Calculated properties

Within r2SCAN, Ti4MoIr3 (space group I4/mmm) is found to have a NN Ti–Ir separation of 2.68 Å and a NN Ti–Mo separation of 2.68 Å.
Tl₂Ag₂GeTe₄ (space group Fmm2) was studied in r2SCAN+rVV10, where its NN Ge–Te separation equals 2.61 Å, its NN Ag–Te separation equals 2.75 Å and its NN Tl–Ag separation equals 3.44 Å.
Within r2SCAN+rVV10, Zn₃PCl₃ (space group Pm) is found to have a NN Zn–P separation of 2.25 Å and a NN Zn–Cl separation of 2.29 Å.
Ba4Y3F17 (space group P1) was studied in r2SCAN, where its NN Y–F separation equals 2.24 Å, its NN Ba–F separation equals 2.60 Å and its first-neighbor distance r(F–F) equals 2.83 Å.
Within r2SCAN, Li₃Bi₂PuS₆ (space group C2/m) is found to have a NN Li–S separation of 2.66 Å, a NN Bi–S separation of 2.80 Å and a NN Pu–S separation of 2.80 Å.
Within r2SCAN, KBiMo₂O₈ (space group P3̄m1) is found to have a NN Mo–O separation of 1.72 Å, a NN Bi–O separation of 2.32 Å and a NN K–O separation of 2.86 Å.
Within r2SCAN, MgZrRh2 (space group P4/mmm) is found to have a NN Zr–Rh separation of 2.76 Å and a NN Mg–Rh separation of 2.77 Å.
C₁₇H₁₅NO₄ (space group P1) was studied in r2SCAN+rVV10, where its NN H–O separation equals 0.98 Å, its NN C–H separation equals 1.08 Å, its NN C–O separation equals 1.22 Å, its NN O–N separation equals 1.23 Å and its first-neighbor distance r(C–C) equals 1.33 Å.
Within r2SCAN, LiY₆Al₅ (space group Cmmm) is found to have a NN Y–Al separation of 3.06 Å and a NN Li–Y separation of 3.14 Å.
Within r2SCAN, Rb₂TeO₄ (space group Ama2) is found to have a NN Te–O separation of 1.82 Å and a NN Rb–O separation of 2.86 Å.
Within r2SCAN, La₃AgSn₃ (space group C2/m) is found to have a NN Ag–Sn separation of 2.81 Å, a first-neighbor distance r(Sn–Sn) of 2.99 Å and a NN La–Sn separation of 3.27 Å.
Tl₂U₂SnSe₆ (space group C2/m) was studied in r2SCAN+rVV10, where its NN U–Se separation equals 2.82 Å, its NN Sn–Se separation equals 3.00 Å and its NN Tl–Se separation equals 3.26 Å.
Within r2SCAN+U, Mn₇O₁₂ (space group Im3̄) is found to have a NN Mn–O separation of 1.91 Å.
CaY₂SnO₆ (space group R3̄) was studied in r2SCAN, where its NN Sn–O separation equals 2.07 Å, its NN Y–O separation equals 2.21 Å and its NN Ca–O separation equals 2.33 Å.
Sc₅IrIn₄ (space group P4/mmm) was studied in r2SCAN, where its NN Sc–Ir separation equals 2.79 Å and its NN Sc–In separation equals 3.12 Å.
Within r2SCAN+rVV10, K₃Ce₂TiS₆ (space group C2/m) is found to have a NN Ti–S separation of 2.54 Å, a NN Ce–S separation of 2.83 Å and a NN K–S separation of 3.11 Å.
Within r2SCAN, La₂YCuS₅ (space group Pnma) is found to have a NN Cu–S separation of 2.27 Å, a NN Y–S separation of 2.67 Å and a NN La–S separation of 2.94 Å.
Within r2SCAN, Ti₄AlC₂As (space group P6̄m2) is found to have a NN Ti–C separation of 2.13 Å, a NN Ti–As separation of 2.63 Å and a NN Ti–Al separation of 2.89 Å.
Cs₃ErY₂Te₆ (space group C2/m) was studied in r2SCAN+rVV10, where its NN Er–Te separation equals 3.08 Å, its NN Y–Te separation equals 3.10 Å and its NN Cs–Te separation equals 3.76 Å.
Mg₂PdAgAu₄ (space group P4/mmm) was studied in r2SCAN, where its NN Mg–Au separation equals 2.86 Å, its NN Pd–Au separation equals 2.86 Å and its NN Mg–Ag separation equals 2.88 Å.
Within r2SCAN+U+rVV10, KAgMoBr₆ (space group C2/c) is found to have a NN Mo–Br separation of 2.58 Å, a NN Ag–Br separation of 2.64 Å and a NN K–Br separation of 3.18 Å.
Within r2SCAN+rVV10, PbSe3 (space group Pnma) is found to have a first-neighbor distance r(Se–Se) of 2.39 Å and a NN Pb–Se separation of 3.02 Å.
Within r2SCAN, YFe₄P₂ (space group P4₂/mnm) is found to have a NN Fe–P separation of 2.37 Å and a NN Y–P separation of 2.87 Å.
Ti₂Pd₈As (space group Immm) was studied in r2SCAN, where its NN Pd–As separation equals 2.37 Å, its first-neighbor distance r(Pd–Pd) equals 2.67 Å and its NN Ti–Pd separation equals 2.70 Å.